r²SCAN+rVV10 gives the reaction OH* + triazole → C2H2N3* + H2O (triazole = 1,2,4-triazole) on amorphous Al2O3 with 7.2 OH per nm² (1.11 nm² cell) (remark: one patch of a glass that a learned potential made; other bonds change too; the slab has a lower form) a final-state (FS) bond length of the new Al–N bond of 2.08 angstrom. DFT-r2SCAN gives Cu substituting for Si at the (110) twin boundary in MnP-type NiSi (substituting on the most open Si site, one solute atom per 0.68 nm²) (remark: not checked against measurements) an E_seg vs. substitutional solute in bulk NiSi (E_seg < 0: segregation favored) of -0.03 eV. RPBE//rev-vdW-DF2 gives TiCp adsorbed on Si/Ti-terminated C54-TiSi2(131) (axes a < b < c) (remark: the same calculation in rev-vdW-DF2 missed its lab check) a formation energy with Ti(s), CH4(g) and H2(g) as reference states of 4.79 eV. DFT-r2SCAN predicts that an O atom (bonded to 2 Ga and 1 Zn; to 2 Ga and 2 Zn without the defect; 3.83 Å from the defect) at interstitial H (charge -1; as a hydroxyl; nearest metals Ga at 2.2 Å, Ga at 2.4 Å, Zn at 2.4 Å, Zn at 2.6 Å and Zn at 2.7 Å) in amorphous Ga-Zn-O with Ga:Zn = 1:1 (remark: such values missed their lab check; a learned potential made the glass; metals trap two of the electrons, and in HSE06 such forms are almost never as stable as charge +1; includes a lasting rearrangement of the glass) has a ¹⁷O C_Q of -3.77 MHz and an electric field gradient asymmetry parameter of 0.58. HSE06-D3(BJ)//r²SCAN+rVV10 gives the etch step (*O)Si(OH)3 + H3PO4(g) → *OH + Si(OH)3(OPO(OH)2)(g) (H3PO4 breaking the last Si-O back bond; once the site has reacted with 2 H2O) on amorphous SiO2 with a surface OH density of 4.1 nm⁻² (reaction site: Si, initial bonds to O: 1.61, 1.61, 1.63 and 1.65 Å, bond broken: 1.63 Å, cell area: 1.45 nm²) (remark: one patch of a glass that a learned potential made; one site of one small amorphous model; the surface is metastable, as it has a lower form) a calculated gap between the highest occupied and lowest unoccupied levels of the thin slab before reaction, including surface states of 7.34 eV, a vacuum-referenced highest occupied eigenvalue of the slab prior to the step of -8.99 eV, an E_LUMO − E_vac of the slab before reaction of -1.65 eV, a calculated electronic gap of the thin slab model at the TS geometry, counting surface states of 6.64 eV, a calculated band gap Eg of the thin slab after reaction (surface states included, any gas-phase product removed) of 7.54 eV and an E_HOMO − E_vac of the slab (after the step, any gaseous product desorbed) of -8.97 eV. DFT-r2SCAN predicts that a freestanding 1.43 nm thick membrane with (0001) surface orientation, made of MoP (P-6m2, No. 187) (9 atomic layers thick, Mo-terminated top and bottom, current in the [1-100] direction at 300 K) (remark: not checked against measurements) has a ballistic conductance per unit width of 9.53 G₀/nm, a ballistic Landauer conductance per cross-sectional area G/A of 0.516 ×10¹⁵ S/m², a conductance per unit cross section relative to bulk in the ballistic limit of 0.869 and a conductivity relative to bulk at the same constant relaxation time of 0.535. HSE06 (relaxed in HSE06) gives Cl_O in amorphous In-Ga-Zn-O (In:Ga:Zn = 4:1:1) (on O site, pre-defect bond distances 2.07 Å to Ga and 2.18/2.19/2.20 Å to In) (remark: a learned potential made the glass; not checked against measurements; one site in one model) a V_O filling energy per ½Cl2 (charge +2 vacant, +1 occupied, εF at the CBM, negative if energy is released) of -0.34 eV. harmonic transition-state theory on RPBE//rev-vdW-DF2 gives N2* -> 2 N* on Al-terminated Al3Ta(110) a log10(k_rev/s⁻¹) at 300 °C, per site at unit coverages of -1.4 and a log10 of the reaction probability per incident gas molecule at 300 °C of -11.7.